monoclinic HfO2 (space group P21/c), C on O's site next to Zr on Hf's site, charge -1, spin 1/2, on the O site with 4 Hf at a mean 2.20 Å, about C1 symmetry, nucleus: Hf with 6 O at 2.08 to 2.24 Å and 1 C at 2.21 Å, 2.21 Å from the atom with the most spin
functional: DFT-HSE06
remark: this charge is never the stable one; the isotropic part lacks core polarization
principal component of A(¹⁷⁷Hf) with the smallest absolute value: -19.3 MHz
principal component of A(¹⁷⁷Hf) with the second-largest magnitude: -19.6 MHz
largest-magnitude principal value of the ¹⁷⁷Hf hyperfine tensor: -21.6 MHz